Computed values

| Formula | Symmetry | Functional | Result |
|---|---|---|---|
| Ga₂Co₃Mn | Cmmm | r2SCAN meta-GGA | max. atomic-sphere spin moment ms 3.36 Bohr magnetons |
| Ce₃LiS₆ | Cmc2₁ | r2SCAN meta-GGA | max. atomic-sphere spin moment ms 0.56 Bohr magnetons; average spin splitting within 1 eV below the valence band maximum 0.003 eV; mean spin-splitting energy over the first 1 eV of the unoccupied bands 0.003 eV; total energy of the lowest non-AM ordering minus that of the lowest AM ordering -0.1 meV per magnetic atom |
| Pt₂NiV | I4/mmm | r2SCAN meta-GGA | max. atomic-sphere spin moment ms 1.04 Bohr magnetons |
| IrAg₃I₂F₆ | C2/m | r2SCAN meta-GGA | max. atomic-sphere spin moment ms 0.75 Bohr magnetons |
| Ir₃Co₃Nb₂ | Pmmm | r2SCAN meta-GGA | max. atomic-sphere spin moment ms 1.48 Bohr magnetons |
| FeGeO | Amm2 | r2SCAN meta-GGA | max. atomic-sphere spin moment ms 3.15 Bohr magnetons; total energy of the lowest non-AM ordering minus that of the lowest AM ordering -111 meV per magnetic atom |
| TiCrAgS₄ | P2₁/m | r2SCAN meta-GGA | max. atomic-sphere spin moment ms 2.61 Bohr magnetons |
| Fe₅Mn₂Ta | I4/mmm | r2SCAN meta-GGA | max. atomic-sphere spin moment ms 3.44 Bohr magnetons |